Calculated properties

HSE06 run on monoclinic Al₇BN₈ in Cm, point defect Cd_{B}, alloy with an ordered atomic arrangement (remark: a charge may not be stable; not checked against measurements) finished: emission width at 300 K (electron capture at charge 0) = 0.53 eV
HSE06 run on YAG (YAG), point defect Cr_{Y} (remark: this method missed its lab check on levels) finished: emission width at 300 K (hole capture at charge -1) = 0.78 eV